{"formula": "h-BN", "sg": "P63/mmc", "case": "vacancy of B next to interstitial H, at the measured lattice, charge -1, spin 1/2, about C2v symmetry, nucleus: N with 1 H at 1.02 Å and 2 B at 1.40 Å, 2.7 Å from the atom with the most spin", "xc": "r2SCAN on HSE06 geometries", "remark": "in a test radical the isotropic part was over 25% off the all-electron value", "isotropic ¹⁴N hyperfine coupling a [MHz]": -5.43, "axial ¹⁴N hyperfine coupling b (A∥ = a + 2b) [MHz]": 0.29}
{"formula": "alpha-gallium(III) nitride", "case": "defect pair of substitutional B on the Ga site and a Ga-site vacancy, charge -2, spin 1/2, about C1 symmetry, nucleus: N with 1 B at 1.60 Å and 2 Ga at 1.99 to 2.00 Å, with the most spin", "xc": "HSE06 hybrid DFT", "isotropic ¹⁴N hyperfine coupling a [MHz]": 37.5, "axial ¹⁴N hyperfine coupling b (A∥ = a + 2b) [MHz]": 39.7, "quadrupole coupling eQVzz/h of ¹⁴N [MHz]": 3.70, "field-gradient asymmetry η": 0.33, "net spin on the atom (in its Voronoi cell) [electrons]": 0.851, "net s spin on the atom (in its PAW sphere) [electrons]": 0.024}
{"formula": "sinoite (disilicon dinitride oxide)", "case": "defect pair of substitutional Al on the Si site and interstitial H, charge -1, spin 1/2, about C1 symmetry, nucleus: N with 3 Si at 1.71 to 1.74 Å, 2.55 Å from the atom with the most spin", "xc": "PBEsol on HSE06 geometries", "remark": "this charge is never the stable one", "isotropic ¹⁴N hyperfine coupling a [MHz]": 6.05, "axial ¹⁴N hyperfine coupling b (A∥ = a + 2b) [MHz]": 2.06, "quadrupole coupling eQVzz/h of ¹⁴N [MHz]": -1.98, "net spin on the atom (in its Voronoi cell) [electrons]": 0.036}
{"formula": "β-trisilicon tetranitride", "sg": "P6_3/m, hexagonal", "case": "substitutional P on the Si site, charge 0, spin 1/2, about C1 symmetry, nucleus: N with 1 P at 1.68 Å and 2 Si at 1.74 to 1.76 Å, 1.68 Å from the atom with the most spin", "xc": "PBEsol on HSE06 geometries", "remark": "this charge is never the stable one", "isotropic ¹⁴N hyperfine coupling a [MHz]": 50.2, "axial ¹⁴N hyperfine coupling b (A∥ = a + 2b) [MHz]": 2.04, "quadrupole coupling eQVzz/h of ¹⁴N [MHz]": -2.68, "net spin on the atom (in its Voronoi cell) [electrons]": 0.072}
{"formula": "w-aluminium nitride", "case": "substitutional P on the N site, charge +1, spin 1/2, about C3v symmetry, nucleus: N with 4 Al at 1.88 to 1.91 Å, 3.15 Å from the atom with the most spin, mean of 3 alike", "xc": "r2SCAN on HSE06 geometries", "remark": "in a test radical the isotropic part was over 25% off the all-electron value", "isotropic ¹⁴N hyperfine coupling a [MHz]": 5.17, "axial ¹⁴N hyperfine coupling b (A∥ = a + 2b) [MHz]": 2.62}
{"formula": "HfZrO4", "sg": "Pc", "case": "interstitial N, polar orthorhombic phase, Hf and Zr in alternate (001) planes, charge +2, spin 1/2, about C1 symmetry, nucleus: N with 2 O at 1.31 to 1.37 Å, 1 Zr at 2.16 Å and 1 Hf at 2.37 Å, part of the defect and with the most spin", "xc": "r2SCAN on HSE06 geometries", "remark": "in a test radical the isotropic part was over 25% off the all-electron value", "isotropic ¹⁴N hyperfine coupling a [MHz]": 51.5, "axial ¹⁴N hyperfine coupling b (A∥ = a + 2b) [MHz]": 36.2}
{"formula": "zinc-blende gallium(III) arsenide", "case": "defect pair of substitutional N on the As site and an As-site vacancy, charge 0, spin 1/2, about C1 symmetry, nucleus: N with 4 Ga at 2.04 to 2.07 Å, part of the defect, 2.07 Å from the atom with the most spin", "xc": "HSE06 hybrid DFT", "remark": "this charge is never the stable one", "isotropic ¹⁴N hyperfine coupling a [MHz]": 36.6, "axial ¹⁴N hyperfine coupling b (A∥ = a + 2b) [MHz]": 3.23, "quadrupole coupling eQVzz/h of ¹⁴N [MHz]": -0.50, "field-gradient asymmetry η": 0.29, "net spin on the atom (in its Voronoi cell) [electrons]": 0.079, "net s spin on the atom (in its PAW sphere) [electrons]": 0.012}
{"formula": "α-quartz silicon dioxide", "case": "defect pair of substitutional B on the Si site and substitutional N on the O site, charge +1, spin 1/2, about C1 symmetry, nucleus: N with 1 O at 1.33 Å, 1 B at 1.54 Å and 1 Si at 1.89 Å, part of the defect and with the most spin", "xc": "DD-PBE0 on HSE06 geometries", "isotropic ¹⁴N hyperfine coupling a [MHz]": 44.6, "axial ¹⁴N hyperfine coupling b (A∥ = a + 2b) [MHz]": 38.9, "quadrupole coupling eQVzz/h of ¹⁴N [MHz]": 4.74, "net spin on the atom (in its Voronoi cell) [electrons]": 0.699}
{"formula": "wurtzite ZnO", "sg": "P63mc", "case": "F on O's site next to N on O's site, charge +1, spin 1/2, about Cs symmetry, nucleus: N with 4 Zn at 1.91 to 2.04 Å, part of the defect and with the most spin", "xc": "PBEsol on HSE06 geometries", "isotropic ¹⁴N hyperfine coupling a [MHz]": 13.3, "axial ¹⁴N hyperfine coupling b (A∥ = a + 2b) [MHz]": 20.6, "quadrupole coupling eQVzz/h of ¹⁴N [MHz]": 3.42, "net spin on the atom (in its Voronoi cell) [electrons]": 0.449}